* thallium mercury tin bromide (Tl₂₄Hg₇SnBr₄₀) [I-4m2, No. 119], (100) facet: r2SCAN (remark: perhaps lowered by a distortion) surface energy γ 0.13 J/m^2
* potassium strontium tantalum oxide (KSrTa₂O₆) [P4/mmm, No. 123], (210) facet: PBEsol surface energy γ 1.29 J/m^2
* Hf-Tc-Ga compound Hf₂TcGa₂ [P4/mbm, No. 127], (211) facet: r2SCAN surface energy γ 2.02 J/m^2
* sodium iron fluoride (Na₂FeF₅) [C2/c, No. 15], (100) facet: r2SCAN surface energy γ 0.33 J/m^2